Calculated properties

Ta4FeSiB2 (space group I4/mcm) was studied in r2SCAN, where its net spin moment equals 0.00 μB/atom.
Within r2SCAN, ordered CaGa1.75Al0.25O4 (space group Pmn21) is found to have a net spin moment of 0.00 μB/atom.
Within r2SCAN, Ca3NF3 (space group Pm-3m) is found to have a net spin moment of 0.00 μB/atom.
Ag3CrF6 (space group P21/c) was studied in r2SCAN (remark: the magnetic order is undecided), where its net spin moment equals 0.30 μB/atom.
NiRhBi4 (space group P2/m) was studied in r2SCAN, where its net spin moment equals 0.00 μB/atom.
Sc2RhAu2 (space group I4/mmm) was studied in r2SCAN, where its net spin moment equals 0.00 μB/atom.
Zn3Al2Sn3As8 (space group I-43m) was studied in r²SCAN+rVV10, where its net spin moment equals 0.00 μB/atom.
Within PBEsol, K4LiIrSn9 (space group I4mm) is found to have a net spin moment of 0.00 μB/atom.
Within r2SCAN, Na6MgCd8Al8P16 (space group P1) is found to have a net spin moment of 0.00 μB/atom.
Within r2SCAN, Os2TaSi (space group Fm-3m) is found to have a net spin moment of 0.00 μB/atom.
Within r2SCAN, Hf15Ti47TaSi (space group Pm) is found to have a net spin moment of 0.00 μB/atom.
Within r2SCAN, Hf6Cd4Tl2N3 (space group P3m1) is found to have a net spin moment of 0.00 μB/atom.
Within r2SCAN, Ca3AsTe (space group I4/mmm) is found to have a net spin moment of 0.00 μB/atom.
Within r2SCAN, ordered Mg0.5Zn0.5HfAl4 (space group Imm2) is found to have a net spin moment of 0.00 μB/atom.
Within r2SCAN, CaYGaGeO6 (space group Pm) is found to have a net spin moment of 0.00 μB/atom.
Ca4Al2As2Se3 (space group R-3m) was studied in r2SCAN, where its net spin moment equals 0.00 μB/atom.
Within r²SCAN+rVV10, Ti3Al2N2 (space group R-3m) is found to have a net spin moment of 0.00 μB/atom.
Within r2SCAN, Ir19Al14Si28 (space group I4/mmm) is found to have a net spin moment of 0.00 μB/atom.
BaSr2RhBO2N (space group P4/nmm) was studied in r²SCAN+rVV10, where its net spin moment equals 0.00 μB/atom.
Ag2HgGeSeS3 (space group Cm) was studied in HSE06, where its net spin moment equals 0.00 μB/atom.
Within r2SCAN, Hf3TaMo4C8 (space group P2/m) is found to have a net spin moment of 0.00 μB/atom.
SrAl3Si (space group P4/nmm) was studied in r2SCAN, where its net spin moment equals 0.00 μB/atom.
Within r2SCAN, Cs3NaW2S8 (space group P-3m1) is found to have a net spin moment of 0.00 μB/atom.
BaPbS2 (space group R-3m) was studied in r²SCAN+rVV10, where its net spin moment equals 0.00 μB/atom.
Within r2SCAN, Rh5IrSe8 (space group P2/m) is found to have a net spin moment of 0.00 μB/atom.
Within r2SCAN, La3Sb5O12 (space group I-43m) is found to have a net spin moment of 0.00 μB/atom.
Cd2TaNbO7 (space group Imma) was studied in r2SCAN, where its net spin moment equals 0.00 μB/atom.
NiCrO4 (space group Cmcm) was studied in r²SCAN+rVV10, where its net spin moment equals 0.00 μB/atom.
Within r2SCAN, Zr8O7NS8 (space group P-4m2) is found to have a net spin moment of 0.00 μB/atom.
Na2Ge2O3 (space group I213) was studied in r2SCAN, where its net spin moment equals 0.00 μB/atom.
Within r2SCAN, Ho6ScSe8 (space group Fm-3m) (remark: 4f moments left out) is found to have a net spin moment of 0.00 μB/atom.
Within r2SCAN, Si25C23 (space group P3m1) is found to have a net spin moment of 0.00 μB/atom.